First-principles data

crystal, symmetry, theory, result, measured
PbS (lead(II) sulfide), "P63/mmc, no. 194", r2SCAN, volumetric mass density 7.34 g/cc; energy relative to competing phases 67 meV atom⁻¹, PbS (Fm-3m): density 7.5 g/cm³ (300 K)
ThSiTe, "P4/nmm, no. 129", r2SCAN, volumetric mass density 7.92 g/cc; energy relative to competing phases 64 meV atom⁻¹; E_coh 5.27 eV atom⁻¹; DOS at the Fermi level 0.19 per eV per atom, "density 7.97 g/cm³ (tetragonal, powder, directly measured)"
Ca2TiS4, Pnma, r²SCAN+rVV10, volumetric mass density 2.39 g/cc; E_coh 5.10 eV atom⁻¹, -
Sb5Te4, "C2/m, no. 12", PBEsol, volumetric mass density 6.70 g/cc; DOS at the Fermi level 0.27 per eV per atom, -
RhZnAs, "F-43m, no. 216", r2SCAN, volumetric mass density 8.08 g/cc; energy relative to competing phases 225 meV atom⁻¹; E_coh 3.53 eV atom⁻¹; DOS at the Fermi level 0.65 per eV per atom, -
CaAgBi, Pnnm, r2SCAN, volumetric mass density 7.32 g/cc; energy relative to competing phases 31 meV atom⁻¹; DOS at the Fermi level 0.02 per eV per atom, -
beta-tin monoselenide, -, r²SCAN+rVV10, volumetric mass density 6.21 g/cc; energy relative to competing phases 20 meV atom⁻¹; E_coh 3.54 eV atom⁻¹, "SnSe (Pnma): cohesive energy 619 kJ/mol (heats of formation); SnSe (orthorhombic, Pnma): density 6.18 g/cm³"
BeP2O6 (beryllium metaphosphate), "C2221, no. 20", r²SCAN+rVV10, volumetric mass density 2.28 g/cc; energy relative to competing phases 22 meV atom⁻¹; E_coh 5.64 eV atom⁻¹, -